Computed values

| compound | case | theory | remark | result |
|---|---|---|---|---|
| the reaction Si2H6* → SiH3SiH2* + H* on Ni-terminated δ-Ni2Si(100) (axes b < a < c) precovered with 2.9 PF3 per nm² | 1.05 nm² cell | optB88-vdW//rev-vdW-DF2 | the same calculation in rev-vdW-DF2 missed its lab check on clean surfaces' barriers; the layer rearranges into a higher form than its reference, and a lower one may exist | reverse barrier referenced to the products adsorbed separately 0.18 eV; apparent activation energy relative to the gas-phase reactant -2.51 eV; ETS(covered) − ETS(clean), both relative to the gas phase 0.16 eV |
| surface reaction Si2H6* → SiH3SiH2* + H* on silicon-terminated TaSi2(10-12) precovered with 7.9 CH3/nm² | 1.53 nm² cell | r2SCAN+rVV10//rev-vdW-DF2 | the same calculation in rev-vdW-DF2 missed its lab check on clean surfaces' barriers; the surface itself rearranges; the layer rearranges into a higher form than its reference, and a lower one may exist; an adsorbed state may be short-lived; the layer has a lower arrangement that the search missed; the barrier may be too low, as DFT didn't follow the whole path | reverse barrier referenced to the products adsorbed separately 1.58 eV |
| SiH3CH3(ads) → CH3(ads) + SiH3(ads) on Mo3Si(110) (Si termination, Si precoverage 8.9 nm⁻²) | 1.35 nm² cell | RPBE//rev-vdW-DF2 | the surface itself rearranges | reverse barrier referenced to the products adsorbed separately 2.58 eV; apparent activation energy relative to the gas-phase reactant 1.82 eV |
| decomposition of surface-bound CH3CH2OH to surface-bound CH2CH2OH and H on Mo(110) with 2.9 coadsorbed (CH3)3CN per nm² | 1.75 nm² cell | RPBE//rev-vdW-DF2 | - | reverse barrier referenced to the products adsorbed separately 1.03 eV; apparent activation energy relative to the gas-phase reactant 1.95 eV |
| the reaction HCOOH* → HCO* + OH* on Ru(10-15) precovered with 1.8 (EtCp) per nm² | 1.69 nm² cell | RPBE//rev-vdW-DF2 | - | reverse barrier referenced to the products adsorbed separately 1.20 eV |
| loss of SiH3 from adsorbed Si3H8, giving SiH3SiH2* and SiH3*, on Si-terminated NbSi2(10-12) already carrying 7.8 CH3 per nm² | 1.53 nm² cell | RPBE//rev-vdW-DF2 | the surface itself rearranges; the layer rearranges into a higher form than its reference, and a lower one may exist; the saddle has no imaginary mode on a rigid slab; may include a further rebuilding of the surface; further bonds break past the saddle | reverse barrier referenced to the products adsorbed separately 1.39 eV |
| decomposition of SiH3Cl* to SiH3* + Cl* on Ni/Si-terminated NiSi(111) preloaded with 1.9 (EtCp)/nm² | 1.54 nm² cell | rev-vdW-DF2 | this method missed its lab check on clean surfaces' barriers | reverse barrier referenced to the products adsorbed separately 1.38 eV; apparent activation energy relative to the gas-phase reactant -0.38 eV |
| dissociative step H2* → 2 H* on the Ir(211) slab precovered to 2.2 MeCp nm⁻² | 1.82 nm² cell | rev-vdW-DF2 | this method missed its lab check on clean surfaces' barriers; the barrier may be too high, as the path starts above the reactants' lowest state; the saddle is mainly another motion than the bond's breaking | reverse barrier referenced to the products adsorbed separately 1.52 eV; apparent activation energy relative to the gas-phase reactant 0.39 eV |
| Si2Cl6* → SiCl2SiCl3* + Cl* on Si-terminated IrSi(011) (b < a < c) with 10.2 P nm⁻² preadsorbed | 1.57 nm² cell | r2SCAN+rVV10//rev-vdW-DF2 | the same calculation in rev-vdW-DF2 missed its lab check on clean surfaces' barriers; the surface itself rearranges; the layer rearranges into a higher form than its reference, and a lower one may exist; an adsorbed state may be short-lived; the saddle has no imaginary mode on a rigid slab; DFT didn't follow the whole path | reverse barrier referenced to the products adsorbed separately 0.43 eV |
| the reaction SiH2Cl2* → SiH2Cl* + Cl* on Ru/Si-terminated CsCl-type RuSi(110) precovered with 3.1 PF3 per nm² | 0.97 nm² cell | rev-vdW-DF2 | this method missed its lab check on clean surfaces' barriers; the barrier may be too high, as the path starts above the reactants' lowest state | reverse barrier referenced to the products adsorbed separately 0.65 eV; apparent activation energy relative to the gas-phase reactant -0.50 eV; ETS(covered) − ETS(clean), both relative to the gas phase 0.26 eV |
| splitting of surface-bound SiHCl3 into adsorbed SiHCl2 and one chlorine adatom on the silicon-terminated (111) face of C54-structure TiSi2 precovered with 8.8 extra silicon atoms per square nanometer | 1.36 nm² cell | RPBE//rev-vdW-DF2 | - | reverse barrier referenced to the products adsorbed separately 1.52 eV; apparent activation energy relative to the gas-phase reactant 1.38 eV |
| the reaction SiH3Cl* → SiH2Cl* + H* on Si-terminated PtSi(011) (axes b < a < c) precovered with 15.8 Si per nm² | 1.58 nm² cell | r2SCAN+rVV10//rev-vdW-DF2 | the same calculation in rev-vdW-DF2 missed its lab check on clean surfaces' barriers; the surface itself rearranges; the layer rearranges into a lower form than its reference; an adsorbed state may be short-lived; the search may have missed a lower arrangement of the layer | reverse barrier referenced to the products adsorbed separately 1.75 eV |